Computed values

Calculations on the reaction N(CH3)2* + O* → CH3NCH2* + OH* on Ru(0001) with rev-vdW-DF2 (remark: not checked against measurements) yield a reaction energy (each species adsorbed separately) of 0.36 eV.